Calculated properties

According to HSE06 on r2SCAN geometries, an O atom (bonded to 2 In and 1 Ga; 3.83 Å from the defect) at an O vacancy (charge 0; the missing O was bonded to 4 In; nearest metals In at 2.0 Å, In at 2.1 Å, In at 2.5 Å, In at 2.5 Å and Ga at 3.5 Å) in low-density amorphous InGaZnO₄ (5.53 g/cm³) (remark: such values missed their lab check; a learned potential made the glass) has a ¹⁷O NMR quadrupolar coupling parameter C_Q of 7.17 MHz.